Crystal; Space group; Functional; Result
BiMgF6; R-3; HSE06; "magnitude of the largest Bi magnetic moment within atomic spheres 0.16 μB; magnitude of the largest F magnetic moment within atomic spheres 0.12 μB"
Ag3Mg4F12; Im-3; HSE06; magnitude of the largest Ag magnetic moment within atomic spheres 0.26 μB
Cl9 Cu1 Hg2 Rb3; P3̄m1; HSE06; magnitude of the largest Cu magnetic moment within atomic spheres 0.66 μB
Br8 Cu3 Rb2; P1̄; HSE06; "magnitude of the largest Cu magnetic moment within atomic spheres 0.58 μB; magnitude of the largest Br magnetic moment within atomic spheres 0.15 μB"